| Crystal | Symmetry | Case | Functional | Result |
|---|---|---|---|---|
| Hf4ZrCu | P4/mmm | Sc substituting for Zr, 1 in 4 | PBEsol | ΔE_sub 0.04 eV |
| ZrTaSi | P4/nmm | (100) surface, 5.7 Å film | r²SCAN+SOC | density of states within about 0.2 eV of the Fermi energy 1.006 states/eV per atom |